DFT results

At the DFT (LDA) level, the (100) surface of Hg4ZnTe5 (Imm2) (9.0 Å film) shows an ionization energy of 5.07 eV.
According to DFT-PBEsol, a sheet of GeSb2SeTe3 (remark: doubtful) has an ionization energy of 4.39 eV.